Computed values

MoBe2 (Fd-3m) | DFT (PBEsol) | ρ(300 K) 18.0 μΩ·cm
LaNi₂Ir₃ (P6/mmm) | r2SCAN meta-GGA | ρ(300 K) 24.5 μΩ·cm
HfNiCu₂ (Pmmn) | r2SCAN meta-GGA | ρ(300 K) 23.7 μΩ·cm
ErTmAu₂ (Fm-3m) | r2SCAN meta-GGA | ρ(300 K) 23.8 μΩ·cm
YRu₂Si₂ (I4/mmm) | r2SCAN meta-GGA | ρ(300 K) 15.3 μΩ·cm
YHf₂N₂ (R-3m) | r2SCAN meta-GGA | ρ(300 K) 38.5 μΩ·cm
Lu₂Hf₃ (Cmcm) | r2SCAN meta-GGA | ρ(300 K) 89.1 μΩ·cm